DFT results

compound & symmetry & method & DOS at the Fermi level [per eV per atom] \\
\hline
La3Sb2O & Pnma & r²SCAN+rVV10 & 0.61 \\
monoclinic La$_{6}$AsP$_{2}$S$_{3}$ & C2/m & r²SCAN+rVV10 & 0.36 \\
cubic MnPdZn$_{2}$ & Fm$\bar{3}$m & r²SCAN & 0.32 \\
TiIr6Zn5 & Cmmm & r²SCAN & 0.37 \\
Sc3NiRh2Sn3 & P-62m & r²SCAN & 0.27 \\
orthorhombic Ca$_{3}$Mg$_{9}$Zn$_{2}$ & Immm & r²SCAN & 0.55 \\
kappa-Zr$_{9}$Mo$_{4}$B & - & r²SCAN & 0.71 \\
cubic HfZrCoIr & F$\bar{4}$3m & r²SCAN & 0.47 \\
rhombohedral Nb$_{3}$Co$_{8}$Zn & R3m & r²SCAN & 1.13 \\
hexagonal Zr$_{6}$TiSb$_{2}$ & P$\bar{6}$2m & r²SCAN & 0.50 \\
rhombohedral Mg$_{2}$Ni$_{3}$Ge$_{2}$ & R3m & r²SCAN & 0.50 \\
monoclinic Sr$_{3}$AgSn$_{3}$ & C2/m & r²SCAN & 0.26 \\
TaCoAl5 & P4/mmm & r²SCAN & 0.43 \\
hexagonal Sc$_{6}$CoP$_{2}$ & P$\bar{6}$2m & r²SCAN & 0.51 \\
tetragonal La$_{2}$Pt$_{4}$InGa$_{3}$ & P$\bar{4}$m2 & r²SCAN & 0.70 \\
cubic TaVW$_{2}$ & F$\bar{4}$3m & r²SCAN & 0.86 \\
HfTi2Al2 & P4/mbm & r²SCAN & 0.57 \\
trigonal BaCaAg$_{2}$In$_{2}$ & P$\bar{3}$m1 & r²SCAN & 0.85 \\
NdAg2Ge2 & I4/mmm & r²SCAN & 0.21 \\
rhombohedral Ag$_{2}$CuBrCl$_{3}$ & R$\bar{3}$m & r²SCAN+U & 0.67 \\
Sc2Pd2Ga3Ge & Cm & r²SCAN & 0.26 \\
NiIrSb & P4/nmm & r²SCAN & 0.12 \\
tetragonal TiPd$_{8}$ & I4/mmm & r²SCAN & 0.90 \\
trigonal Pd$_{4}$Cu$_{7}$Au & P$\bar{3}$m1 & r²SCAN & 0.31 \\
rhombohedral AuSn$_{2}$Te & R3m & r²SCAN+rVV10 & 0.38 \\
hexagonal CaAu$_{2}$Zn$_{3}$ & P6/mmm & r²SCAN & 0.36 \\
monoclinic Na$_{2}$ZnSn$_{3}$ & Cm & r²SCAN & 0.20 \\
hexagonal Tb$_{2}$Mn$_{3}$Cu$_{9}$P$_{7}$ & P$\bar{6}$ & r²SCAN & 0.082 \\
monoclinic LaIrGa$_{2}$ & P2$_{1}$/m & r²SCAN & 0.59 \\
cubic TiRhPtZn & F$\bar{4}$3m & r²SCAN & 0.80 \\
rhombohedral Mg$_{2}$Zn$_{7}$ & R$\bar{3}$m & r²SCAN & 0.25 \\
In3Ga13 & Pmm2 & r²SCAN & 0.37 \\